First-principles data

Task: estimate the r2SCAN+U result for FeMoO4 (space group C2).
Answer: m_e* along b 0.99 m₀, electron effective mass at 11° from c* 7.0 m₀ and electron m* at 11° relative to the a axis 30 m₀

Task: estimate the DFT (r2SCAN) result for Ba3Al3N5 (space group P-1).
Answer: dE_g/dP 1.6 meV/GPa, calculated V(dE_g/dV) -0.17 eV, calculated change in the smallest direct energy gap per unit volumetric strain -0.45 eV and inverse volume compressibility 102 GPa

Q: What does hybrid DFT (HSE06) give for monoclinic B4 Np1 O12 Sc3 (space group C2)?
A: The calculated minimum direct energy gap is 3.94 eV.

Task: estimate the DFT (r2SCAN) result for orthorhombic In1 O3 Rb1 Sr1 (space group Cmcm).
Answer: Sr quadrupolar coupling magnitude 20.3 MHz, highest ν_NQR(Sr) 3.35 MHz, V_zz(In) -4.33 ×10²¹ V/m², η_Q(In) 0.92, In quadrupolar coupling magnitude 80.8 MHz and highest ν_NQR(In) 12.5 MHz